| Compound | Method | Remark | Result |
|---|---|---|---|
| cubic MgPd(111) deposited on trigonal NiTe2(0001), lattice match 2 | r²SCAN+rVV10 | - | work of separation 1.67 J/m²; shortest distance across 2.59 Å; contact potential -0.248 eV |
| cubic BaZrO3(110) deposited on cubic BaF2(110) | r²SCAN+rVV10 | - | work of separation 1.16 J/m²; shortest distance across 2.21 Å; interface dipole 0.377 eV |
| D03 LaMg3(111) deposited on hexagonal VP(10-10) | r²SCAN+rVV10 | - | work of separation 2.48 J/m²; shortest distance across 2.51 Å; contact potential -2.55 eV |
| cubic BaSe(100) deposited on trigonal SiO2(01-11) | r²SCAN+rVV10 | - | work of separation 0.544 J/m²; shortest distance across 2.27 Å; interface dipole -1.23 eV |
| rhombohedral Sr2NBr(10-14) deposited on rhombohedral Sr2NI(10-14) | r²SCAN+rVV10 | - | work of separation 1.01 J/m²; shortest distance across 2.61 Å; interface dipole -0.353 eV |
| Fm-3m Ag(100) on P21/c CaTiSiO5(100) | r²SCAN+rVV10 | this method failed a lab check: work of separation | work of separation 0.646 J/m² |
| antifluorite Na2O(110) deposited on orthorhombic CaTiO3(001) | r²SCAN+rVV10 | - | work of separation 1.47 J/m²; shortest distance across 1.95 Å; interface dipole -2.78 eV |
| cubic C(100) deposited on tetragonal BaTiO3(100) | r²SCAN+rVV10 | - | work of separation 2.94 J/m²; shortest distance across 1.43 Å |
| sodalite-type Ca4Al6O13(100) deposited on cubic Ge(100) | r²SCAN+rVV10 | - | work of separation 0.871 J/m²; shortest distance across 1.84 Å; interface dipole -2.02 eV |
| hexagonal WN(10-10) deposited on TiO2(100) [P42/mnm] | r²SCAN+rVV10 | this method failed a lab check: work of separation | work of separation 0.961 J/m² |
| Pmmn TaNi3(100) on P42/mnm MnF2(100) | r²SCAN+rVV10 | this method failed a lab check: work of separation | work of separation 1.70 J/m² |
| monoclinic ZrTe3(001) deposited on tetragonal PbTiO3(100) | r²SCAN+rVV10 | this method failed a lab check: work of separation | work of separation 0.418 J/m² |
| fcc Cu(111) deposited on tetragonal ZnGeP2(110) | r²SCAN+rVV10 | this method failed a lab check: work of separation | work of separation 2.02 J/m² |
| P4/mmm CoPt(100) on F-43m SiC(110) | r²SCAN+rVV10 | this method failed a lab check: work of separation | work of separation 3.44 J/m² |
| body-centered tetragonal In(110) deposited on B2 ErMg(100) | r²SCAN+rVV10 | - | work of separation 2.34 J/m²; shortest distance across 3.03 Å; contact potential 0.984 eV |
| orthorhombic YGe(001) deposited on CsCl-type TmTl(110) | r²SCAN+rVV10 | - | work of separation 1.90 J/m²; shortest distance across 2.75 Å; contact potential -0.479 eV |
| hexagonal MoS2(0001) deposited on tetragonal Bi2OS2(001) | r²SCAN+rVV10 | - | work of separation 0.374 J/m²; shortest distance across 3.55 Å; interface dipole 0.0890 eV |
| hexagonal NdGa2(10-11) deposited on fcc Al(100) | r²SCAN+rVV10 | - | work of separation 2.01 J/m²; shortest distance across 2.54 Å; contact potential -0.399 eV |
| Pm-3m CoGa(110) on Fm-3m VN(100) | r²SCAN+rVV10 | - | work of separation 1.80 J/m²; shortest distance across 1.89 Å; contact potential 1.22 eV |
| tetragonal CdGeAs2(100) deposited on hexagonal CaTa4O11(11-20) | r²SCAN+rVV10 | - | work of separation 0.897 J/m²; shortest distance across 1.84 Å; interface dipole 0.906 eV |
| tetragonal Zr3GeO8(001) deposited on cubic BaSe(100), lattice match 2 | r²SCAN+rVV10 | - | work of separation 0.835 J/m²; shortest distance across 2.32 Å; interface dipole 0.968 eV |
| Ag(111) on Ti-ended Ti2AlN(0001) (211 MAX structure) | r²SCAN+rVV10 | - | work of separation 3.40 J/m²; work of adhesion (at most twice the metal's surface energy) 2.48 J/m²; contact angle 0 degrees; spacing 2.29 Å |
| α-BiNbO4(010) deposited on orthorhombic PdF4(100) | r²SCAN+rVV10 | - | work of separation 1.02 J/m²; shortest distance across 2.28 Å; interface dipole -5.52 eV |
| Fm-3m Pt(110) on P-3m1 ThCu2P2(0001) | r²SCAN+rVV10 | this method failed a lab check: work of separation | work of separation 2.75 J/m² |